Calculated properties

With PBEsol+SOC, we obtain for the (10-10) Fe3As surface (P63/mmc) (film thickness 13.0 Å) a net magnetic moment of 1.6 μB/atom.